First-principles data

We ran r²SCAN on an O atom (bonded to 2 In and 1 Ga; 3.74 Å from the defect) at interstitial H (charge -1; as H on metal; nearest metals Zn at 1.8 Å, In at 1.9 Å, In at 2.8 Å, Zn at 3.1 Å and Ga at 3.3 Å) in amorphous In-Ga-Zn oxide (In:Ga:Zn = 3:1:2) (remark: such values missed their lab check; a learned potential made the glass; usually not the lowest form at this charge) and found that its C_Q (e²qQ/h) of ¹⁷O is 5.06 MHz and its η (EFG) is 0.40. When the gas-phase abstraction MoO2Br2 + H → MoO2Br + HBr is calculated with ωB97M-V//ωB97X-D3(BJ), the Eckart tunnelling correction κ for the highest-energy TS at 100 °C is 1.1, the Eckart tunnelling correction κ for the highest-energy TS at 200 °C is 1, the Eckart tunnelling correction κ for the highest-energy TS at 300 °C is 1 and the Eckart tunnelling correction κ for the highest-energy TS at 400 °C is 1. When Cu (fcc) sigma-9 (221)[1-10] symmetric tilt boundary containing Bi (one segregated atom for every 0.77 nm² of boundary) is calculated with r²SCAN (remark: only its sign was checked against measurements), the Rice-Wang change in work of separation per solute atom, solute at its most stable site on either fracture surface (negative if embrittling) is -2.49 eV and the change in work of separation per unit area (solute at its most stable site on either fracture surface) is -0.52 J m-2. When Al-terminated RuAl(100) with subsurface interstitial N (N in its lowest-energy position at depths up to 2.15 Å, 1.4 atoms nm⁻²) is calculated with rev-vdW-DF2 (remark: this method missed its lab check on pure metals), the absorption energy of N relative to NH<sub>3</sub>(g) − 3/2 H<sub>2</sub>(g) (negative = exothermic) is 1.91 eV and the relative energy vs. surface N is 1.76 eV. When a Si<sub>Sc</sub> center in ScAl<sub>7</sub>N<sub>8</sub> (Cm) (ordered phase of the alloy, optimal growth conditions for incorporation, chemical potentials of 0 eV (Si) and -2.13 eV (Sc) relative to their elemental references) is calculated with r2SCAN with HSE06 band edges (remark: the host itself is unstable; the chemical potentials are unsure; not checked against measurements), the formation energy in the +1 charge state with the Fermi level at the valence band maximum is -4.80 eV, the formation energy in the -1 charge state with the Fermi level at the valence band maximum is 6.40 eV and the formation energy with the Fermi level at midgap is -2.13 eV. We ran ωB97M-V/C-PCM//B3LYP-D4 with no outer waters and a literature proton hydration energy on the reaction [Zn(C<sub>3</sub>H<sub>3</sub>O<sub>4</sub>)(H<sub>2</sub>O)<sub>5</sub>]⁺ ⇌ [Zn(C<sub>3</sub>H<sub>2</sub>O<sub>4</sub>)(H<sub>2</sub>O)<sub>4</sub>] + H<sub>2</sub>O + H⁺ in aqueous solution (ligand, in any protonation state: malonate) (remark: the same calculation in ωB97M-V/SMD missed its lab check) and found that its ionisation constant pKa at 25 °C is 1.2. We ran PBE0-D3(BJ)//ωB97X-D3(BJ) on the reactant complex of the gas-phase protolysis Al(CH3CH(CH3)O)(CH3)2 + HCOOH → Al(HCOO)(CH3)2 + CH3CH(CH3)OH (singlet spin state) (remark: not checked against measurements) and found that its relative enthalpy at 298 K (vs. separated reactants) is -40.4 kJ/mol. We ran optB88-vdW//rev-vdW-DF2 on the reaction SiH3N(CH3)2* → N(CH3)2* + SiH3* on Si-terminated C49-TiSi2(021) (axes a < c < b) (remark: the same calculation in rev-vdW-DF2 missed its lab check; the surface itself rearranges; the barrier may be too low, as DFT didn't follow the whole path) and found that its intrinsic activation energy of the surface step, from the adsorbed reactant is 0.54 eV and its E<sub>TS</sub> relative to the gas-phase reactant is -0.63 eV.